r2SCAN+SOC run on Cu2HgSnSe2S2 in Fmm2 (remark: The undoped crystal's own electrons and holes change the coefficient by 10 μV/K or more up to 10¹⁹ per cm³ at 300 K, up to 10²⁰ at 600 K and up to 10²⁰ at 900 K, and the second set's often at heavier doping and lower temperature too. Those values, of which some even have their sign reversed, hang on the gap, and on giving electrons and holes the same relaxation time. r2SCAN usually makes a gap too narrow. HSE06 gives these bands a gap of 0.54 eV) finished: Seebeck tensor component Saa at 300 K without doping = -67 uV/K, Seebeck tensor component Saa at 600 K without doping = -41 uV/K, Seebeck tensor component Saa at 900 K without doping = -48 uV/K, Seebeck tensor component Sbb at 300 K without doping = -115 uV/K, Seebeck tensor component Sbb at 600 K without doping = -70 uV/K, Seebeck tensor component Sbb at 900 K without doping = -66 uV/K